{"formula": "N2H4* dissociation into NH2NH* + H* on the Ir(111) surface at an acac coverage of 1.9 nm⁻²", "case": "1.61 nm² cell, acac: acetylacetonate", "xc": "harmonic transition-state theory on optB88-vdW//rev-vdW-DF2", "remark": "the same calculation in rev-vdW-DF2 missed its lab check on clean surfaces' barriers; any barrier to entering the layer is left out", "common logarithm of the reaction probability per surface collision from the gas phase at 300 °C, layer blocking not included": 0.0}
{"formula": "quartz (silica)", "sg": "P3221, No. 154", "case": "germanium dopant on a silicon site complexed with a sulfur dopant on an oxygen site (Ge_{Si}–S_{O}), charge -1, spin 1/2, about C1 symmetry, nucleus: O with 1 Si at 1.58 Å and 1 Ge at 1.82 Å, 1.82 Å from the atom with the most spin", "xc": "hybrid DFT (HSE06)", "remark": "a lower, rearranged state exists", "smallest-magnitude principal value of the ¹⁷O hyperfine tensor [MHz]": -26.3, "oxygen-17 hyperfine interaction tensor eigenvalue with the middle absolute value [MHz]": -26.5, "¹⁷O HFC principal value A_ii (greatest in magnitude) [MHz]": -33.4, "A_iso^core(¹⁷O) [MHz]": 0.84}
{"formula": "GaN(10-10) (initially clean) + 9.1 HBr(ads) per nm²", "case": "cell area 0.99 nm²", "xc": "rev-vdW-DF2//r²SCAN+rVV10", "remark": "a rebuilt layer, which a real surface needn't reach", "E_vac(modified) − E_vac(unmodified), each relative to the potential deep in the slab [eV]": 1.58}
{"formula": "fluorinated monoclinic HfO2(001) surface with 7.6 bridging F atoms per nm²", "case": "Br atom (bonded to Hf of the surface) of reacted HBr (split into Br (on Hf) and H (on O)), adsorbed at a surface density of 0.95 × 10¹⁴ per cm²", "xc": "r²SCAN ΔSCF on r²SCAN+rVV10 geometries", "remark": "its lab check passed, but had no case like this; one of several forms of this termination; the surface is metastable, as it has a lower form; other products may be lower", "E_B(Br 3d5/2) (adsorbate-free surface E_vac = 0, calibrated to one experimental line) [eV]": 73.90}
{"formula": "m-phase Hf0.5Zr0.5O2 (P21/c) containing aluminum at 6.25% and phosphorus at 6.25% of all cations", "case": "relaxed lattice parameters and positions (zero stress), one Hf14Zr14Al2P2O64 SQS, no configurational averaging", "xc": "HSE06 on r²SCAN+rVV10 geometries", "remark": "not checked against measurements; a more distorted form of the stress-free monoclinic phase is lower", "highest occupied level relative to that of the polar Pca2_1 phase, aligned at the anions [eV]": -0.07, "conduction-band offset relative to the polar Pca21 phase (anion-aligned) [eV]": -0.10}
{"formula": "rearranged form of bare β-Si3N4(0001), after adsorbing 9.3 Cl per nm²", "case": "reaction Cl(g) → Cl(surface), 1.50 nm² cell", "xc": "HSE06//r²SCAN+rVV10", "remark": "not checked against measurements; a rebuilt layer, which a real surface needn't reach; its edge-sharing tetrahedra may be unusually reactive", "average ΔE of reaction over the coverage range from zero to the present coverage [eV]": -2.84}
{"formula": "In-Ga-O in the amorphous phase (In:Ga at. ratio 2:1)", "case": "O atom (bonded to 2 In and 1 Ga at 1.87 to 2.29 Å), defect-free, melt-quenched sample 8", "xc": "DFT (r2SCAN)", "remark": "such values missed their lab check; a learned potential made the glass", "¹⁷O quadrupole coupling C_Q (eQV_zz/h) [MHz]": 4.40, "EFG tensor asymmetry": 0.63}
{"formula": "polar Pca2_1 Hf0.5Zr0.5O2(001) slab between the (110) faces of two tungsten electrodes shorted together", "case": "8 cation planes thick, ordered alloy, bcc W strained to fit the film, abrupt single-domain model, polarization counted from cubic fluorite, with 1/2 N added for each outermost cation at its top interface, at the top electrode", "xc": "TASK on r²SCAN+rVV10 geometries", "remark": "the same calculation in r2SCAN+rVV10 missed its lab check; includes any change in the interface's bonding", "electron barrier change ΔΦ_n upon polarization switching (away from the electrode minus toward it) [eV]": -0.21}